Calculated properties

AlSb (space group F-43m), Ge on Al's site, charge -1, Ge relaxed off the site, like an interstitial beside a vacancy, no free-carrier scattering, 1e20 defects/cm³
functional: PBEsol (partly with r2SCAN force constants) + T-matrix and Boltzmann transport
remark: the same calculation in r2SCAN missed its lab check on dopants that give free carriers; the defect's scattering is probably a little low; from a small supercell, whose images affect the defect strongly
mean phonon-defect scattering rate (0.5 THz): 0.18 ns⁻¹
mean phonon-defect scattering rate (1 THz): 7.3 ns⁻¹
mean phonon-defect scattering rate (1.5 THz): 94 ns⁻¹
mean phonon-defect scattering rate (2 THz): 88 ns⁻¹
mean phonon-defect scattering rate (3 THz): 45 ns⁻¹

A-lanthanum sesquioxide, substitutional Ti on the La site, spin state with total moment 0 μB for defect charge +1 and 1 μB for defect charge 0
functional: HISS
remark: the host also self-traps holes; such values missed their lab check
emission width at 0 K (hole capture at charge 0): 0.60 eV